With RPBE on rescaled rev-vdW-DF2 geometries, we obtain for a single Ag impurity on a subsurface Ni site 5.2 Å deep in ferromagnetic Ni(100) (remark: the same calculation in rev-vdW-DF2 missed its lab check on pure metals) an Ag-on-Ni substitutional formation energy E_form with chemical potentials from the elemental solids (Ni ferromagnetic) of 1.11 eV. With PBEsol on r2SCAN geometries, we obtain for Be substituting for Ta in amorphous Ta₃₉Al₁₄N₄₇ (mean over sites) (remark: not checked against measurements; a learned potential made the glass) a substitutional energy with respect to bulk beryllium and bulk tantalum of 1.26 eV. Calculations on substitutional Ir on the Si site 3.5 Å below the Ni-terminated δ-Ni₂Si(100) surface (axes b < a < c) with rev-vdW-DF2 (remark: this method missed its lab check on pure metals; the clean slab may be magnetic) yield a substitution energy of Ir for Si relative to bulk Ir and bulk Si of 2.75 eV. Calculations on one S_N substitutional defect at 4.3 Å depth under the TiN(100) surface with rev-vdW-DF2 (remark: this method missed its lab check on pure metals) yield a substitution energy (S taken from gaseous H2S minus H2, N returned to gaseous NH3 minus 3/2 H2) of 2.57 eV. With RPBE on rescaled rev-vdW-DF2 geometries, we obtain for Ga_Ta in ε-TaN(10-11) (N termination, site depth 3.3 Å) (remark: the same calculation in rev-vdW-DF2 missed its lab check on pure metals) a substitutional incorporation energy (Ga source: gaseous GaH₃ minus 3/2 H₂, Ta sink: crystalline Ta) of 2.14 eV. With rev-vdW-DF2, we obtain for one Sb atom filling a monovacancy 0.3 Å beneath the Ru(10-11) surface (remark: this method missed its lab check on pure metals) a substitutional incorporation energy (Sb source: gaseous SbH₃ minus 3/2 H₂, Ru sink: crystalline Ru) of -3.02 eV and an impurity segregation energy, E(this site) − E(same site type 4.4 Å deep) of -2.52 eV. Calculations on Nb_Al in NiAl(110) (Al/Ni-terminated, site depth 2.1 Å) with BEEF-vdW on rescaled rev-vdW-DF2 geometries (remark: the same calculation in rev-vdW-DF2 missed its lab check on pure metals) yield a substitution energy of Nb for Al relative to bulk Nb and bulk Al of 1.22 eV and an impurity segregation energy, E(this site) − E(same site type 4.2 Å deep) of -0.32 eV. Calculations on Ag_Ni in NiSi(010) (Ni/Si-terminated, site depth 1.6 Å) (axes b < a < c) with BEEF-vdW on rescaled rev-vdW-DF2 geometries (remark: the same calculation in rev-vdW-DF2 missed its lab check on pure metals; metastable, as the impurity lies lower away from the site) yield an Ag-on-Ni substitutional formation energy E_form with chemical potentials from the elemental solids (Ni ferromagnetic) of 2.39 eV and an impurity segregation energy, E(this site) − E(same site type 5.0 Å deep) of -0.11 eV. With RPBE on rescaled rev-vdW-DF2 geometries, we obtain for Cu_Si in Ti₅Si₃(0001) (Si/Ti-terminated, site depth 2.6 Å) (remark: the same calculation in rev-vdW-DF2 missed its lab check on pure metals) a substitution energy of Cu for Si relative to bulk Cu and bulk Si of 1.89 eV and an impurity segregation energy, E(this site) − E(same site type 5.1 Å deep) of -0.18 eV. With BEEF-vdW on rescaled rev-vdW-DF2 geometries, we obtain for a single Sc_Si defect 1.9 Å beneath the Si-terminated NbSi₂(10-12) surface (remark: the same calculation in rev-vdW-DF2 missed its lab check on pure metals) a substitution energy of Sc for Si relative to bulk Sc and bulk Si of 1.50 eV and an impurity segregation energy, E(this site) − E(same site type 4.1 Å deep) of 0.21 eV. With PBEsol on r2SCAN geometries, we obtain for Pt substituting for Ta in amorphous TaC (mean over sites) (remark: not checked against measurements; a learned potential made the glass) a substitutional energy with respect to bulk platinum and bulk tantalum of 2.16 eV. With RPBE on rescaled rev-vdW-DF2 geometries, we obtain for Nb in place of one Rh atom in the top plane of the Rh(100) surface (remark: the same calculation in rev-vdW-DF2 missed its lab check on pure metals) a substitution energy of Nb for Rh relative to bulk Nb and bulk Rh of -1.28 eV and an impurity segregation energy, E(this site) − E(same site type 3.7 Å deep) of 0.38 eV.